CaPd5C3 (P4/mmm) by r²SCAN -> mass density 7.56 g cm⁻³, signed distance to the hull of all other phases (positive above) 359 meV atom⁻¹, atomisation energy per atom 4.94 eV per atom, DOS at the Fermi level 0.14 per eV per atom
La4Mn3AlSi4B12 (C222), transition: Néel by r2SCAN linear response -> Weiss constant θ from linear-response Jij 792 K